First-principles data

When one In adatom at the A step of Pt(111), the step with a square microfacet is calculated with transition-state theory on r2SCAN+rVV10 with PBEsol's prefactor (remark: this method missed its lab check on barriers; the slab's magnetism may be an artefact), the rate per path of hopping along the step's foot (25 °C) is 460000 s⁻¹, the rate per path of hopping along the step's foot (100 °C) is 1.1e+07 s⁻¹, the rate per path of hopping along the step's foot (250 °C) is 4.1e+08 s⁻¹ and the rate per path of hopping along the step's foot (400 °C) is 3.1e+09 s⁻¹.

We ran PBEsol on r2SCAN+rVV10 geometries on the 8-formula-unit BaTiO₃ perovskite supercell with 1 Zn substituted for Ba (space group P4mm, zero stress, pseudocubic axes with a ≤ b ≤ c) (remark: this method missed its lab check) and found that its optical permittivity along a is 6.08, its optical permittivity along b is 6.08 and its optical permittivity along c is 5.30.

When Ag substituting for Cu at the (211) twin boundary in θ-CuAl₂ (solute swapped for a Cu atom 2.8 Å from the plane of the boundary, one per 0.74 nm² of boundary area) is calculated with r²SCAN (remark: not checked against measurements), the segregation energy from a substitutional site in bulk CuAl2 (negative if bound) is 0.06 eV.

When a free-standing (100) film of 6 cation layers cut from polar orthorhombic (Pca21) Hf0.5Zr0.5O2 (polar axis c, Hf and Zr in alternate planes, 1×2 cell, bare, doped with 2 Sm for Hf and 1 O vacancy per 51 Å² cell, dopants in the second cation layer at the face with the lower vacuum level before doping) is calculated with r2SCAN+rVV10 (remark: not checked against measurements), the solution energy (taking up bixbyite Sm2O3 and giving off monoclinic HfO2) is 0.626 eV per Sm and the change on doping in the vacuum-level step (face with the higher vacuum level before doping minus face with the lower vacuum level before doping) is 0.53 eV.